Calculated properties

α-cristobalite SiO₂ (101) with silanol number αOH = 4.9 nm⁻² (single silanols), V atom (in Cl3V; bonded to 3 Cl, and to 2 O of the surface) of the adsorbed product of the step O-H* + VCl4 → O-VCl3* + HCl, 0.61 nm⁻² coverage / PBEsol ΔSCF on r2SCAN+rVV10 geometries (remark: not checked against measurements; the product may have lower forms; less sure, as electrons probably drifted into a level that the hole pulls down; about the mean of a spin-split line; less sure for a transition metal in a compound) / shift in vanadium 2p3/2 binding energy from that of vanadium bonded to O and 3 Cl in VOCl₃ vapour -1.83 eV